DFT results

When the Ir(hfac)(CO)2* → Ir(CF3C(O)CC(CF3)O)(CO)2* + H* step on an iridium(211) surface precovered with 7.7 NH per nm² (1.82 nm² cell, hfac: hexafluoroacetylacetonate) is calculated with optB88-vdW//rev-vdW-DF2 (remark: the same calculation in rev-vdW-DF2 missed its lab check on clean surfaces' barriers; the barrier may be far too high, as the path may not begin at the reactant's lowest pose; it binds differently on the clean surface), the energy of the transition state less that on the clean surface, both relative to the gas is 2.39 eV.
We ran rev-vdW-DF2 on the reaction RhCp(CO)2* + O* → Rh(CO)2* + cyclo[CH(O)CHCHCHCH]* on Rh(211) precovered with 7.9 O per nm² (slab area 1.78 × 10⁻¹⁴ cm² per cell) (remark: this method missed its lab check on clean surfaces' barriers; the layer rearranges into a higher form than its reference, and a lower one may exist; the clean surface's cell may differ in width) and found that its energy of the transition state less that on the clean surface, both relative to the gas is 3.09 eV.
When Ru(acac)2(CO)2(ads) → Ru(CH3C(O)CHC(CH2)O)(acac)(CO)2(ads) + H(ads) on B-precovered Ru(10-15) (10.6 B/nm²) (1.69 nm² cell, acac: acetylacetonate) is calculated with optB88-vdW//rev-vdW-DF2 (remark: the same calculation in rev-vdW-DF2 missed its lab check on clean surfaces' barriers; the search may have missed a lower arrangement of the layer; the clean surface was searched harder than the layer; it binds differently on the clean surface), the energy of the transition state less that on the clean surface, both relative to the gas is 0.63 eV.
We ran r²SCAN+rVV10//rev-vdW-DF2 on the elementary step CH3OH* → CH3O* + H* on Cl-covered Mo(110) with 8.9 preadsorbed Cl atoms per nm² (slab area 1.12 × 10⁻¹⁴ cm² per cell) (remark: the same calculation in rev-vdW-DF2 missed its lab check on clean surfaces' barriers; it binds differently on the clean surface) and found that its energy of the transition state less that on the clean surface, both relative to the gas is 1.14 eV.
When the reaction Ni(CH2CHCH2)(Cp)* → Ni(Cp)* + CH2CHCH2* on Ni/Si-terminated NiSi(111) precovered with 4.3 I per nm² (slab area 1.16 × 10⁻¹⁴ cm² per cell) is calculated with optB88-vdW//rev-vdW-DF2 (remark: the same calculation in rev-vdW-DF2 missed its lab check on clean surfaces' barriers; the layer rearranges into a higher form than its reference, and a lower one may exist; the clean surface was searched harder than the layer; it binds differently on the clean surface), the energy of the transition state less that on the clean surface, both relative to the gas is 1.61 eV.